* LuAgTe$_{2}$ (#164): r2SCAN shifted to the HSE06 gap + SOC ordinary index n$_{o}$ at 589 nm (E ⊥ c) 4.23, refractive index n$_{c}$ at 589 nm 3.90
* Cs3BaGe2Br9 (P-3m1): HSE06 calculated minimum direct energy gap 2.86 eV, calculated band gap with SOC 2.77 eV
* NbCoZn (#189): r²SCAN Co–Zn nearest-neighbor distance 2.43 Å, Nb–Co nearest-neighbor distance 2.62 Å
* Y5GaTe5 (C2/m): r2SCAN+rVV10 atomic volume 31.0 Å3/atom